Simulation summary

At the DFT-PBEsol level, ordered CdSe₀.₅Te₀.₅ (#166) shows a ρ of 7.241 g/cm3, a mean NN distance of 2.880 Å, a lattice constant a of 4.091 Å, a unit-cell edge length c of 20.47 Å and an avg. NN distance at the Cd site (6 neighbors) of 2.916 Å.
At the DFT-PBEsol level, HfTi3AlN3 (P-6m2) (+2% uniaxial strain along [11-20]) shows a mean atomic volume of 11.8 Å³ per atom.